Computed values

Cl6 Hg1 Mn1 Rb2 (R3̄), neutral chlorine vacancy defect (Vac_Cl), 30-atom supercell by HISS (remark: not the ground state) → theoretical maximum bandgap in the neighbourhood of the Fermi energy 1.382 eV, theoretical E_LUMO − E_HOMO 1.161 eV, total spin moment per cell 14 Bohr magnetons, max. atomic spin moment ms 4.562 Bohr magnetons
Ca1 O8 S2 Sr1 (P3̄m1) by PBE0 → theoretical maximum bandgap in the neighbourhood of the Fermi energy 7.914 eV, theoretical E_LUMO − E_HOMO 7.914 eV